Simulation summary

BaSi2 (I4_1/amd, #141) by PBEsol+SOC -> theoretical band gap 0.0 eV [measured: BaSi2 (phase not stated): band gap = 1.3 eV (indirect, approximate)]
BaCaSe4Sr2 (Cmmm, #65) by DFT (LDA) -> theoretical band gap 1.7 eV
AlRh3 (Pm-3m, #221), on the lattice of Rh3Ga by DFT-HSE06 -> theoretical band gap 0.0 eV
GaNaS2 (P-3m1, #164), on the lattice of NaAlS2 by DFT-PBEsol -> theoretical band gap 1.5 eV
MgPb2S2Se (I4/mmm), at 4 GPa by DFT (LDA) -> theoretical band gap 0.7 eV
Al3As6GaIn2 (P31m, #157) by evGW0@PBEsol -> theoretical band gap 1.5 eV
RbNaTiO3 (Cmcm) by DFT-HSE06 -> theoretical band gap 5.4 eV
RbTlAu2I4 (I222) by GW (G0W0@r2SCAN) -> theoretical band gap 4.4 eV